First-principles data

compound; case; functional; remark; thermochemical threshold at 0 K [eV]
RuF3 + F⁻ channel of DEA to gaseous RuF4; -; ωB97M-V//ωB97X-D3(BJ); not checked against measurements; -0.06
gas-phase dissociative ionization e⁻ + BH2(OtBu) → BH2 + OtBu⁺ (rearranged) + 2 e⁻; -; B2GP-PLYP-D3(BJ)//ωB97X-D3(BJ); not checked against measurements; 11.81
the gas-phase dissociative electron attachment e⁻ + Zn(MeCp) → Zn + MeCp⁻; -; CCSD(T)//ωB97X-D3(BJ); not checked against measurements; -0.79
the gas-phase ion-pair formation e⁻ + BMe2(AsH3) → BMe(AsH3)⁺ + CH3⁻ + e⁻; -; CCSD(T)//ωB97X-D3(BJ); "not checked against measurements; the neutral has a lower form"; 10.04
dipolar dissociation (DD) channel e⁻ + AlH3(CO) → H⁻ + [AlH2(CO)]⁺ + e⁻ (gas phase); -; r2SCAN-D4//ωB97X-D3(BJ); not checked against measurements; 9.50
dipolar dissociation (DD) channel e⁻ + SbI3 → I⁻ + [SbI2]⁺ + e⁻ (gas phase); -; r2SCAN-D4//ωB97X-D3(BJ); not checked against measurements; 6.80
gas-phase dissociative electron attachment e⁻ + CuCp(OH) → Cu(OH)⁻ + Cp; -; ωB97M-V//ωB97X-D3(BJ); "not checked against measurements; the double hybrid and the other functionals disagree"; 1.16
the gas-phase dissociative electron attachment e⁻ + nPr → CH3CH2CH + H⁻; parent molecule: propyl radical; CCSD(T)//ωB97X-D3(BJ); "not checked against measurements; a ground state's spin is unsure"; 3.87
gas-phase dissociative electron attachment e⁻ + ZnEt(SH) → ZnEt⁻ + SH; -; r2SCAN-D4//ωB97X-D3(BJ); not checked against measurements; 2.90
reaction V(SH)4(g) + e⁻ → V(SH)3⁺(g) + SH⁻(g) + e⁻; -; ωB97M-V//ωB97X-D3(BJ); not checked against measurements; 8.53
the gas-phase ion-pair formation e⁻ + As2 → As⁺ + As⁻ + e⁻; parent molecule: diarsenic; r2SCAN-D4//ωB97X-D3(BJ); "not checked against measurements; an atom's spin-orbit lowering may be too small"; 12.97
gas-phase dissociative electron attachment e⁻ + MoCl3(NEtMe) → MoCl2(NEtMe) + Cl⁻; -; PBE0-D3(BJ)//ωB97X-D3(BJ); not checked against measurements; -0.08